Simulation summary

At the HSE06 hybrid DFT level, NaAsSe<sub>3</sub> (C2/m) shows a calculated smallest valence-to-conduction band gap at the same k-point of 1.948 eV.

At the MACE-MPA-0 (machine-learned potential) level, TaIrGe (P-6m2) shows a volume per atom of 15.5 A^3/atom.

According to DFT (PBEsol), ZrV<sub>2</sub>O<sub>4</sub> (zirconium vanadium oxide) (Imma) (in the unit cell of TiV<sub>2</sub>O<sub>4</sub>) has a lowest optical phonon frequency at Γ (imaginary shown as negative) of -200.8 cm⁻¹.

At the HSE06 hybrid DFT level, La4ZnIn (P4/mmm) shows a near-Fermi-level density of states (DOS, window half-width ≈ 0.2 eV) of 1.092 states/eV per atom.

At the r2SCAN+rVV10 level, Hf<sub>3</sub>TaNi<sub>2</sub> intermetallic (Fmm2) shows a calculated bandgap energy of 0.00 eV.

At the vdW-DF3-opt1 level, KHI<sub>2</sub> (I4/mcm) (under biaxial strain of +1.5% in the (001) plane) shows a lowest optical phonon frequency at Γ (imaginary shown as negative) of 30.69 cm⁻¹.

At the DFT (PBEsol) level, TlCdRhCl<sub>6</sub> (thallium cadmium rhodium chloride) (P312) shows an elastic modulus C<sub>33</sub> of 21.09 GPa, an elastic modulus C<sub>44</sub> of 8.73 GPa, a Poisson's ratio ν<sub>H</sub> in the Hill approximation of 0.338, an isotropic aggregate V<sub>P</sub> of 2.772 km s⁻¹, a polycrystalline transverse sound velocity of 1.373 km s⁻¹ and a θ<sub>D</sub>^el of 152.0 K.

At the PET-OMAD-S (machine-learned potential) level, AgNa<sub>3</sub>Br<sub>3</sub>I (Pm-3m) shows a bulk modulus of 24 GPa.

According to r2SCAN-L, Sr<sub>4</sub>NBiO (I4mm) has a volume per atom of 27.2 A^3/atom.

According to r2SCAN meta-GGA, ordered YZn<sub>2</sub>Al<sub>1.5</sub>Ga<sub>0.5</sub> (C222) has a volume per atom of 18.1 A^3/atom.

According to DFT (PBEsol), RuRhPtAl<sub>3</sub> intermetallic (Amm2) (under biaxial strain of -1.5% in the (001) plane) has a lowest optical phonon frequency at Γ (imaginary shown as negative) of 113.1 cm⁻¹.

According to HSE06 hybrid DFT, TiO (P-6m2) has a near-Fermi-level density of states (DOS, window half-width ≈ 0.2 eV) of 0.016 states/eV per atom.